1. PdAuHg (P4mm, tetragonal): r²SCAN (remark: the crystal is unstable) energy released upon reaction with solid S 1.04 eV atom⁻¹
2. FeCoP (Pnma, orthorhombic): r²SCAN energy released upon reaction with solid S 0.81 eV atom⁻¹